Formula  Symmetry  System  Theory  Remark  Surface energy [J/m2]  measured
CeRuSiH (100) surface  P4/nmm, No. 129  8.3 Å thick film  PBEsol+SOC  -  1.9  -
MgSc₂Hf (10-10) surface  R-3m, No. 166  5.5 Å thick film  r²SCAN  -  1.4  -
TaIr₅ (010) surface  Cmmm, No. 65  11.6 Å thick film  HSE06  doubtful: it includes the strain energy of another functional's geometry  3.0  -
Hf₅Fe₄Pd (101) surface  P4/mmm, No. 123  9.1 Å thick film  HSE06  doubtful: it includes the strain energy of another functional's geometry  2.8  -
LaIrGe (001) surface  P2₁3, No. 198  6.5 Å thick film  r2SCAN+D3(BJ)-ATM  -  1.5  -
Zr₁₀Ga₆N (11-20) surface  P-31m, No. 162  8.1 Å thick film  MACE-MPA-0 (machine-learned potential)  -  1.7  -
Ta (0001) surface  P6₃/mmc, No. 194  13.7 Å thick film  HSE06  doubtful: it includes the strain energy of another functional's geometry  3.8  Ta (bcc, Im-3m): mean surface energy = 2.9 J/m² (value for 0 K)
TaIrNiZn (100) surface  I-4m2, No. 119  5.8 Å thick film  HSE06  doubtful: it includes the strain energy of another functional's geometry  2.6  -